Simulation summary

At the PBE0 level, rock-salt KBr in Fm-3m shows a calculated smallest valence-to-conduction band gap at the same k-point of 6.276 eV. In the lab, it shows a band gap of 7.4 eV. According to HSE06@PBE, ordered W0.25Mo0.75Te2 in P-6m2 has a calculated smallest valence-to-conduction band gap at the same k-point of 1.473 eV. According to LDA, Nb2Hf2C3N in R3m has a calculated bandgap of 0.00 eV. At the PET-OMat-S (machine-learned potential) level, Ga8Ru4Gd in I4/mmm ((001) plane strained biaxially by +3%) shows an elastic strain energy of 15.62 meV/atom and an average of the two in-plane principal stresses (tension taken as positive) of 4.683 GPa.